Calculated properties

formula  system  theory  remark  log10 of the equilibrium site occupancy (fraction of sites) by the intact molecule at 250 °C, neglecting reactions
clean Cu(111)  Si(NCO)4 adsorbed on a full inhibitor layer of butanethiol (bound by BuSH → C4H9S* + ½ H2; 6.1 per nm²), less one molecule per cell,, 1.48 nm² cell, gas at 10 Pa  transition-state theory on r2SCAN+rVV10  not checked against measurements; with estimated vibrations  -7.4
a-SiO2 with 4.1 F/nm²  MoOCl4 adsorbed, 1.45 nm² cell, gas at 10 Pa  transition-state theory on HSE06-D3(BJ)//r2SCAN+rVV10  not checked against measurements; one patch of a glass that a learned potential made; the slab has a lower form  -5.4
amorphous HfO2 with 6.7 OH per nm²  H2O adsorbed on a full inhibitor layer of ethanethiol (bound by EtSH + OH* → C2H5S* + H2O; 3.3 per nm²), 1.19 nm² cell, gas at 10 Pa  transition-state theory on r2SCAN+rVV10  this method missed its lab check on layers' densities and losses; one patch of a glass that a learned potential made; the reference surface relaxed to a lower form  -5.3
clean Ru(0001)  tricarbonyl(trimethylenemethane)ruthenium adsorbed on a full inhibitor layer of (3-aminopropyl)triethoxysilane (bound by APTES → SiC9H22NO3* + ½ H2; 1.3 per nm²), less one molecule per cell,, 1.57 nm² cell, gas at 10 Pa  transition-state theory on optB88-vdW//r2SCAN+rVV10  not checked against measurements; with estimated vibrations  -5.3